compound & case & method & remark & deepest penetration of the helium projectile beneath the uppermost slab atom (negative if it stays above that atom) [Å] & closest-approach distance r$_{min}$ of the projectile to any tungsten atom [Å] & peak recoil kinetic energy of any single W atom in the slab [eV] \\
\hline
bare (100) face of W & one impact of a neutral 25 eV He atom, incident along the normal, on a line that passes 1.08 Å from W at the top and 1.44 Å from W 1.5 Å below the top, slab at 0 K & r2SCAN molecular dynamics & one trajectory, not a mean & 0.72 & 1.08 & 1.18 \\